interstitial O near the interface of monoclinic HfO2(001) on amorphous SiO2, 0.1 Å into the monoclinic HfO2 from interface 1, bonded to 1 O at charge +2, bonded to 2 Si at charge -2
functional: HISS
remark: one site in one model; includes a wider rearrangement of the stack; the defect moves or rebonds away from this site; not converged with the cell's size; its depth differs with its charge; the same calculation in HSE06 missed its lab check
trap level E_t(+2/-1) above E_V of monoclinic HfO2: 2.51 eV